{"compound": "La2TiZnAs2O2", "space_group": "P-4m2", "system": "-0.75% uniaxial strain along [100]", "method": "r²SCAN", "mean density of states in a window of roughly ±0.2 eV centred on EF [states/eV per atom]": 0.487, "strain energy Es [meV per atom]": 0.423, "uniaxial stress (+ tensile, − compressive) [GPa]": -0.995}
{"compound": "ZrTiVS6", "space_group": "Cm", "method": "LDA", "mean density of states in a window of roughly ±0.2 eV centred on EF [states/eV per atom]": 0.500, "spin polarization around the Fermi energy [%]": 83.85, "largest on-site spin moment [Bohr magnetons]": 1.088}